Calculations on the reaction MoO2(acac)2* → MoO2(CH3C(O)CC(CH3)O)(acac)* + H* on Mo(110) precovered with 24.0 B per nm² (1.75 nm² cell, acac: acetylacetonate) with optB88-vdW//rev-vdW-DF2 (remark: the same calculation in rev-vdW-DF2 missed its lab check on clean surfaces' barriers; the barrier may be too high, as the path starts above the reactants' lowest state; the search may have missed a lower arrangement of the layer) yield a transition-state energy referenced to the vapour-phase reactant of -1.25 eV.

Calculations on silicon incorporated on the hafnium sublattice (Si_Hf) in ordered Hf₀.₅Zr₀.₅O₂ (space group Pc, #7) (spin state with total moment 0 μB for defect charge 0 and 1 μB for defect charge -1, metastable form of the defect at charge 0) with HISS (remark: from an extrapolated curve; such values missed their lab check) yield a lattice relaxation energy in charge state -1, starting from the relaxed structure of charge state 0 of 2.16 eV.

With DD-PBE0 on HSE06 geometries, we obtain for Hg on Sn's site in rutile SnO2 (space group P42/mnm) (charge 0, spin 1, about D2h symmetry) a total spin population on the Hg atoms of 0.44 electrons, a total spin population on the O atoms of 1.57 electrons and a total spin population on the Sn atoms of -0.01 electrons.

Calculations on an O atom (neighbours Ga at 1.81 Å (which has 4 O), Zn at 1.95 Å (4 O), Zn at 1.95 Å (4 O); 3.22 Å from the defect) at an O vacancy (charge 0; the missing O was bonded to 1 Ga and 3 Zn; nearest metals Zn at 1.4 Å, Zn at 1.8 Å, Zn at 1.9 Å, Ga at 3.0 Å and Zn at 3.4 Å) in amorphous Ga-Zn oxide (Ga:Zn = 1:5) with HSE06 ΔSCF on r2SCAN geometries (remark: not checked against measurements; a learned potential made the glass; includes a lasting rearrangement of the glass) yield a ΔBE(O 1s) relative to the O mean in the defect-free film of -0.46 eV.

Calculations on an ordered monolayer of the phosphonic acid C4H11O3P (R-PO(OH)2 → RPO3H* + H*, R = butyl, H* on a surface anion) on bare β-Ga2O3(010) (4.37 molecules per nm², 3 per cell) with rev-vdW-DF2 (remark: this kind of calculation missed its lab check; protons moved, so the layer isn't quite the equation's product) yield a monolayer thickness (top atom of the uncoated surface to top atom of the molecules, excluding H) of 6.9 Å.

Calculations on the aqueous cleavage of the Ta-O bond of TaO(OH)2-OTaO(OH)2 (a cluster model of Ta2O5) by oxalic acid (3 further explicit waters, etchant at 1 mol/L, a path on which the metal first binds the new group) with ωB97M-V/C-PCM//B3LYP-D4 (remark: this method missed its lab check; the change with temperature is unreliable; the metal has fewer neighbors than in many solids, so may react far more easily than its film; the metal may hold too few waters; ωB97M-V's barriers on metals are below measured ones; forms with a further bridge, which can be much lower, were left out) yield a per-bond log10 TST rate (rate in s⁻¹) for 1 M etchant at T = 80 °C of 1.4.

With DFT-PBEsol, we obtain for the zirconium–vacancy pair moving on the tantalum sublattice in bcc tantalum (path: the lowest for long-range travel) (remark: this method missed its lab check) a diffusion barrier at -1.5% volume change under isotropic (hydrostatic) strain of 0.822 eV, a diffusion barrier at +1.5% volume change under isotropic (hydrostatic) strain of 0.800 eV, a lowest migration barrier over all orientations under -2% biaxial strain in the (110) plane of 0.805 eV, a lowest migration barrier over all orientations under +2% biaxial strain in the (110) plane of 0.785 eV, an Em under [100] uniaxial stress at -1% strain (most favourable orientation) of 0.798 eV and an Em under [100] uniaxial stress at +1% strain (most favourable orientation) of 0.800 eV.

Calculations on a C atom (bonded to 3 H and Al; 0.3 Å below the adsorbate-free surface's top heavy atom) of intact adsorbed AlMe2(OiPr) on amorphous HfO₂ with 6.7 OH groups/nm² (coverage = 0.84/nm2) with HSE06 ΔSCF on r2SCAN+rVV10 geometries (remark: not checked against measurements; one small patch, and a learned potential made the glass) yield a core-level C 1s binding-energy shift (relative to C bonded to 3 H and Al in gaseous AlMe2(OiPr), 1.95 Å from its heavy neighbour) of -2.35 eV.

With PBEsol on r2SCAN geometries, we obtain for an La atom inserted into amorphous W₂C (initially placed in the largest voids and relaxed, averaged over sites) (remark: not checked against measurements; a learned potential made the glass) an E_sol (ref. bulk La) of 2.22 eV.

Calculations on an added N atom (bonded to 1 Ga at 1.87 Å, 2 In at 2.09 to 2.11 Å and 1 Zn at 2.18 Å; 1.3 Å into the amorphous InGaZnO4 from the interface) at an O vacancy with added N (charge -1; 1.3 Å into the amorphous InGaZnO4 from the interface) in a stack of amorphous SiO₂/amorphous InGaZnO₄ heterostructure with DFT-HSE06 (remark: one small model of the interface) yield a ground-state intrinsic atomic orbital charge q_IAO of N of -1.08 e.

With HSE06 on r2SCAN geometries, we obtain for a Ga atom (bonded to 4 O; 3.70 Å from the defect) at an O vacancy holding two H (charge +2; as one H on metal and a hydroxyl; the missing O was bonded to 4 Zn; nearest metals Zn at 1.8 Å, Zn at 2.1 Å, Zn at 2.7 Å, Zn at 2.9 Å and Ga at 3.5 Å) in amorphous In-Ga-Zn oxide (In:Ga:Zn = 1:3:6) (remark: such values missed their lab check; a learned potential made the glass; the sign means little, as η is near 1) a ⁷¹Ga C_Q of 11.4 MHz.

Calculations on polar orthorhombic (Pca21) Hf0.5Zr0.5O2 with Sr on 6.25% of the cation sites and compensating vacancies on 3.12% of the O sites ((001) film at +2% biaxial strain, one quasi-random Hf15Zr15Sr2O62 cell, uniform polarization reversal with oxygen crossing the cation planes, through Pbcm) with HSE06 on r2SCAN+rVV10 geometries yield a calculated VBM–CBM gap (at the transition state) of 4.90 eV.

Calculations on the aqueous-phase hydrolysis of the Ge-O linkage by H₃O⁺ in the Ge(SiH₃)₃-OH cluster representing SiGe (3 extra explicit H2O, [etchant] = 1 M, associative pathway) with ωB97M-V/SMD//B3LYP-D4 (remark: this method missed its lab check; the change with temperature is unreliable) yield a free energy of activation ΔG_act (80 °C, max. rise from reactants or any prior minimum) of 45.4 kJ mol⁻¹, a per-bond log10 TST rate (rate in s⁻¹) for 1 M etchant at T = 80 °C of 6.1, a free energy of activation ΔG_act (160 °C, max. rise from reactants or any prior minimum) of 60.2 kJ mol⁻¹ and a per-bond log10 TST rate (rate in s⁻¹) for 1 M etchant at T = 160 °C of 5.7.

Calculations on hafnium incorporated on the aluminum sublattice complexed with the oxygen vacancy (Hf_Al–V_O) in theta-alumina (ground-state structure at each charge state q) with DFT-HSE06 (remark: not checked against measurements) yield a formation energy relative to the unstrained crystal at -1.5% hydrostatic volume strain, charge -1, Fermi energy at the valence band edge of 157 meV, a formation energy relative to the unstrained crystal at +1.5% hydrostatic volume strain, charge -1, Fermi energy at the valence band edge of -160 meV, a change in defect formation energy at -2% biaxial strain in the (001) plane for charge state -1, with the Fermi level at the VBM of 478 meV, a change in defect formation energy at +2% biaxial strain in the (001) plane for charge state -1, with the Fermi level at the VBM of -529 meV, a ΔE^f (q = -1, EF = Ev, σ ∥ [100], ε = -1%) of -1 meV and a ΔE^f (q = -1, EF = Ev, σ ∥ [100], ε = +1%) of 1 meV.

Calculations on Al Σ5 (001) twist GB (fcc) with Si (1 solute atom per 0.80 nm²) with DFT-r2SCAN (remark: only its sign was checked against measurements) yield an effect of solute on work of separation, per solute atom, Rice-Wang (positive = cohesion-enhancing, negative = embrittling), without solute rearrangement to other surface sites of -0.02 eV and a segregation-induced change in ideal work of fracture per unit area, solute staying at its as-cleaved site of 0.00 J/m².

Calculations on SiH₂Cl on Si-terminated NbSi₂(101̄2) with 6.5 Br atoms per nm² preadsorbed (simulation cell of 1.53 nm² in the surface plane) with optB88-vdW//rev-vdW-DF2 (remark: the same calculation in rev-vdW-DF2 missed its lab check on clean surfaces; the surface itself rearranges) yield a ΔE_form with SiH₄, HCl and H₂ gases as the energy reference of -0.74 eV and a change in adsorption energy relative to the clean surface (positive = weaker binding) of 0.86 eV.

Calculations on the gas-phase ion-pair formation e⁻ + SbMe2(tBu) → SbMe(tBu)⁺ + CH3⁻ + e⁻ with ωB97M-V//ωB97X-D3(BJ) (remark: not checked against measurements) yield a thermochemical threshold at 0 K of 9.64 eV.

Calculations on a C atom (bonded to 3 H and In; C-In 2.19 Å) of intact adsorbed InMe3 on β-Si₃N₄(101̄0) slab terminated by 4.5 NH₂ and 4.5 NH per square nanometer of surface (coverage = 0.76/nm2) with r2SCAN+rVV10 yield an interatomic distance between bonded C and H atoms of 1.09 Å and a z − z(top heavy atom of the adsorbate-free surface) of 3.3 Å.

With DFT-HSE06, we obtain for silver incorporated on the aluminum sublattice (Ag_Al) in ordered AlSb₀.₅As₀.₅ (space group P4̄m2, #115) (atomically ordered alloy, each species in equilibrium with its pure elemental phase) (remark: not checked against measurements) a defect formation energy at mid-gap of 2.13 eV, a q minimizing the formation energy E_f(q) at EF = Eg/2 above the VBM of -1 e, a formation energy in the 0 charge state with the Fermi level at the valence band maximum of 2.27 eV, a formation energy in the -1 charge state with the Fermi level at the valence band maximum of 2.80 eV and a formation energy in the -2 charge state with the Fermi level at the valence band maximum of 3.77 eV.

With DFT-r2SCAN, we obtain for interstitial carbon near the interface between nitrided SiO₂ and 4H-SiC(112̄0) (a-SiO₂, 0.1 Å from interface 2, neighbours 1 H + 1 N + 1 Si at q = +2, 1 O + 2 Si at q = -2) (remark: one site in one model; includes a wider rearrangement of the stack; its rebonding leaves an atom further out short of a bond; the defect moves or rebonds away from this site; not converged with the cell's size; the same calculation in HSE06 missed its lab check) an effective correlation energy U for defect charge q = -1 of -0.62 eV.

Calculations on the reaction O-Ge(OEt)3* + H2O → O-Ge(OH)(OEt)2* + EtOH (co-reactant's ligand exchange; following O-H* + Ge(OEt)4 → O-Ge(OEt)3* + EtOH; the grafted Ge is bonded to one O of the surface) on α-cristobalite SiO₂(101) with a single-silanol density of 4.9 nm⁻² (periodic cell with a 1.63 nm² cross section) with transition-state theory on HSE06-D3(BJ)//r2SCAN+rVV10 with a ωB97M-V cluster correction (remark: r2SCAN+rVV10 missed its lab check on barriers; a higher saddle may lie on the way; the products lie above the transition state) yield a log10(k/s⁻¹) from the adsorbed state at 300 °C of 3.4 and a log10(k/s⁻¹) from the adsorbed state at 400 °C of 4.6.

With LDA on PBEsol geometries, we obtain for randomly located niobium vacancy defects (V_Nb) in triniobium aluminide (Nb₃Al) (space group Pm3̄n, #223) (c = 6.2/100 per lattice site, or 8% relative to Nb sites only) a Fermi-level DOS per atom of 1.1 states/(eV atom).

Calculations on the gas-phase dissociation Ga(SMe)3⁺ → Ga(SMe)2 + SMe⁺ (rearranged) with ωB97M-V//ωB97X-D3(BJ) (remark: not checked against measurements) yield a ΔE_diss(0 K) of 2.56 eV.

With transition-state theory with Eckart tunneling on r2SCAN-D4//ωB97X-D3(BJ), we obtain for the gas-phase abstraction Rh(EtCp)(CO)2 + H → Rh(cyclo[C(CH2CH2)CHCHCHCH])(CO)2 + H2 (remark: not checked against measurements) a log10 of the high-pressure-limit rate constant (cm³ molecule⁻¹ s⁻¹) at 100 °C of -12.4, a log10 of the high-pressure-limit rate constant (cm³ molecule⁻¹ s⁻¹) at 200 °C of -12.1, a log10 of the high-pressure-limit rate constant (cm³ molecule⁻¹ s⁻¹) at 300 °C of -11.8 and a log10 of the high-pressure-limit rate constant (cm³ molecule⁻¹ s⁻¹) at 400 °C of -11.6.

Calculations on randomly distributed substitutional Re on Ru sites in ruthenium (Ru) (space group P6₃/mmc, #194) (c = 6.2/100 per lattice site, no phonons, direction-averaged) with PBEsol + Kubo-Greenwood yield a residual resistivity ρ0 of 3.5 μΩ·cm and a residual resistivity per unit defect concentration of 0.56 μΩ cm per % of sites.

Calculations on one Nb-for-Si substitution 5.3 Å deep in ZrSi₂(021) with Si termination (unit-cell axes c < a < b, Nb not retained on the lattice site) with rev-vdW-DF2 yield a signed vertical distance of Nb above the clean slab's top atoms of -4.39 Å, a Nb displacement from the ideal lattice site of 0.90 Å, a d_min(Nb–Si) of 2.46 Å, a d_min(Nb–Zr) of 2.75 Å, a Bader charge on Nb of 0.35 e and a largest host-lattice atomic displacement u_max of 0.30 Å.

With r2SCAN+rVV10, we obtain for a short-circuited TiN(111)/Hf₀.₅Zr₀.₅O₂(001)/TiN(111) capacitor with a polar Pca2_1 film and Ti-terminated electrodes (8 cation planes thick, ordered alloy, rock-salt TiN strained to fit the film, abrupt single-domain model, polarization counted from cubic fluorite, with Sc in place of all the outermost cations and 1/2 O removed for each outermost cation at its top interface, polarized away from the top interface, at the interface that the polarization points toward) (remark: not checked against measurements; the film became distorted at an interface; the film reconstructed here) an areal number density of film O to electrode Ti contacts of 22.7 per nm², a minimum distance between O in the film and Ti in the electrode of 2.08 Å, an average O(film)–Ti(electrode) contact distance of 2.18 Å, an areal number density of film Hf to electrode Ti contacts of 12.6 per nm², a minimum distance between Hf in the film and Ti in the electrode of 2.87 Å and an average Hf(film)–Ti(electrode) contact distance of 3.29 Å.

With harmonic transition-state theory on RPBE//rev-vdW-DF2, we obtain for CF₄* → CF₃* + F* on Rh(100) (remark: the program warned about an electronic state) a decadic logarithm of the forward rate coefficient in s⁻¹ at 200 °C of -5.8, a decadic logarithm of the forward rate coefficient in s⁻¹ at 300 °C of -2.4, a decadic logarithm of the forward rate coefficient in s⁻¹ at 400 °C of 0.0, a 300 °C reverse rate constant per site at unit coverages, log10(k/s⁻¹) of -2.1 and a log10 of the reactive sticking coefficient at 300 °C of -17.9.

With DFT-r2SCAN, we obtain for a Ga atom (bonded to 5 O at 1.83 to 2.22 Å) (the lower in coupling of 2 such) in amorphous 3:2:1 indium-gallium-zinc oxide (undefected host, quenched structure no. 4) (remark: such values missed their lab check; a learned potential made the glass) a ⁷¹Ga C_Q of -24.1 MHz and an EFG asymmetry parameter η of 0.83.

With rev-vdW-DF2, we obtain for an ordered monolayer of the thiol C11H24OS (R-SH → RS* + ½ H2, R = 11-hydroxyundecyl) on bare (110)-oriented NiAl surface (remark: not checked against measurements; a small difference, which magnifies errors) a grafting energy per additional molecule between grafting densities of 3.46 and 4.33 nm⁻² (negative = favourable) of -2.3 eV.

Calculations on ZrO₂ in the tetragonal P42/nmc structure with La replacing 3.12% of the cations and Cl replacing 1.56% of the anions (fully relaxed Zr₃₁LaO₆₃Cl supercell, one special quasi-random structure) with HSE06 on r2SCAN+rVV10 geometries (remark: not checked against measurements) yield a calculated VBM–CBM gap (counting any defect levels) of 5.66 eV.

With transition-state theory on ωB97M-V//r2SCAN+rVV10, we obtain for the etch step (*C)2CH2 + H(g) → (*C)CH3 + *C• (H• breaking the C-C back bond; once the site has reacted with 1 H2) on H-saturated diamond(111) surface with each top C bearing one H (lateral cell area of 0.88 nm²) (remark: r2SCAN+rVV10 missed its lab check on barriers; semilocal DFT tends to lower or remove radicals' barriers) a log10 of the rate of passing over the activation barrier in s⁻¹ per available site, gas reactant at 1 Torr, 25 °C of -16.5, a log10 of the rate of passing over the activation barrier in s⁻¹ per available site, gas reactant at 1 Torr, 250 °C of -7.2 and a log10 of the rate of passing over the activation barrier in s⁻¹ per available site, gas reactant at 1 Torr, 600 °C of -2.3.